Crystal, Case, Theory, Length of the Mo–F bond that is cleaved in the reaction [Å], Mo-F Mayer bond order (bond broken by the reaction), Length of the H–O bond that is cleaved in the reaction [Å], H-O Mayer bond order (bond broken by the reaction), d(Mo–O) for the bond formed by the reaction [Å], Bond order (Mayer) of the Mo–O bond formed on going from reactants to products
the reactant complex of the gas-phase protolysis MoOF4 + H2O2 → MoO(OOH)F3 + HF, singlet, ωB97X-D3(BJ), 1.87, 0.81, 0.98, 0.95, 2.44, 0.30